We ran DFT-HSE06 on Ca2 O6 Sn1 Ti1 (#25) and found that its calculated E_g^dir is 4.978 eV.